1. the reaction SiH(CH3)3* → SiH(CH3)2* + CH3* on Ru(0001) precovered with 9.8 O per nm², 1.02 nm² cell: RPBE//rev-vdW-DF2 (remark: the barrier may be too high, as the path starts above the reactants' lowest state; the layer rearranges into a higher form than its reference, and a lower one may exist; DFT didn't follow the whole path; the clean surface's value is doubtful) change in apparent activation energy relative to the clean surface, both measured from the gas phase -0.10 eV
2. MoH2Cp2* → MoH2(Cp)* + (Cp)* on Mo(110) at an O precoverage of 6.8 nm⁻², surface cell area 1.75 nm²: r2SCAN+rVV10//rev-vdW-DF2 (remark: the same calculation in rev-vdW-DF2 missed its lab check on clean surfaces' barriers; the clean surface was searched harder than the layer) change in apparent activation energy relative to the clean surface, both measured from the gas phase 0.68 eV
3. reaction Ir(CH2CHCHCH2)(Cp)* → Ir(CH2CHCHCH2)* + (Cp)* on Ir(111) precovered with 1.9 (Cp) per nm², surface cell area 1.61 nm²: optB88-vdW//rev-vdW-DF2 (remark: the same calculation in rev-vdW-DF2 missed its lab check on clean surfaces' barriers; the layer has a lower arrangement that the search missed; DFT didn't follow the whole path; it binds differently on the clean surface; the clean surface's value is doubtful) change in apparent activation energy relative to the clean surface, both measured from the gas phase 0.20 eV